Simulation summary

Calculations on SrLaAuS3 in Cmcm (on the lattice of SrYAuS3) with r²SCAN+SOC yield a calculated band gap of 1.85 eV.

Calculations on double perovskite TaLa2NaO6 (+2% uniaxial strain along [100]) with r2SCAN yield a longest distance from La to its first shell of neighbours of 2.840 Å and a mean transverse strain of -0.635 %.

With PBEsol, we obtain for AlGaBP3 in P3m1, No. 156 a calculated band gap of 0.78 eV.

Calculations on AlZnFe3Ca in P2/m, No. 10 with PET-OMat-S (machine-learned potential) (remark: without LO-TO splitting) yield a highest zone-center phonon of 350 cm-1.

Calculations on GaZnRhIr in F-43m, No. 216 (-3% biaxial strain in the (110) plane) with optB86b-vdW yield a density of states within about 0.2 eV of the Fermi level of 0.246 states/eV per atom, a mean Fermi velocity of 8.962 10⁵ m/s, an energy relative to the unstrained cell of 33.61 meV/atom and a mean in-plane stress, positive in tension of -13.89 GPa.

Calculations on ZnFeLa2O6 in R-3, No. 148 with PBEsol+DMFT yield a calculated band gap of 0.48 eV.

Calculations on Y4C2SbP in P-6m2, No. 187 with r2SCAN yield a volume of 21.0 Å³/atom.

Calculations on InAg8Au2Sb in C2/m, No. 12 with PBEsol yield a volume of 17.7 Å³/atom.

With r2SCAN, we obtain for ordered PdTeSe0.5S0.5 in Pm, No. 6 an electron-phonon coupling constant λ of 0.504 and an electrons' mean free path at 300 K of 5.483 nm.

With PET-OMat-S (machine-learned potential), we obtain for RbAcSeTe in R3m an elastic constant C44 of 14.03 GPa, a Poisson's ratio (Hill average) of 0.253, a longitudinal speed of sound in a polycrystal of 2.890 km/s, a transverse speed of sound in a polycrystal of 1.661 km/s and an elastic Debye temperature of 159.8 K.

Calculations on In3AuBa in I4mm, No. 107 (+2% biaxial strain in the (110) plane, other dimensions held) with r2SCAN (remark: without LO-TO splitting) yield a highest zone-center phonon of 132 cm-1.

With HSEsol, we obtain for ordered HgS0.4Te0.6 in R3m, No. 160 a calculated band gap of 0.00 eV.

Calculations on Pb2La2S3OCl2 in Pm, No. 6 with HSE12 yield a calculated band gap of 2.52 eV.

Calculations on W5AlTa4 in P4/mmm, No. 123 with PBEsol (remark: without LO-TO splitting) yield a highest zone-center phonon of 347 cm-1.

Calculations on In5P3SO2 in Pmm2, No. 25 with MACE-MPA-0+D3(BJ) (machine-learned potential) yield a formation energy of -0.55 eV/atom.

Calculations on PdK2S3 in C2/m, No. 12 with AM05 (remark: doubtful: it includes the strain energy of another functional's geometry) yield a formation energy of -0.55 eV/atom.